Calculated properties

| Formula | Space group | Case | Method | Calculated band-gap energy [eV] |
|---|---|---|---|---|
| RuNi$_3$Cu$_2$ | P3m1 | (11-20) face, 6.3 Å thick layer | DFT-HSE06 | 0.00 |
| HfTiCu | - | (110) film, about 11 Å thick, with Au for the outermost Cu | DFT-r2SCAN | 0.00 |